Simulation summary

HSE06 on r2SCAN geometries run on amorphous InGaZnO₄, O atom (bonded to 2 In, 1 Ga and 1 Zn; 3.29 Å from the defect) at an O vacancy (charge 0; the missing O was bonded to 3 In and 1 Ga; nearest metals Ga at 1.4 Å, In at 1.9 Å, In at 2.2 Å, In at 2.6 Å and Ga at 3.4 Å) (remark: such values missed their lab check; a learned potential made the glass) finished: quadrupole coupling C_Q of ¹⁷O = -1.77 MHz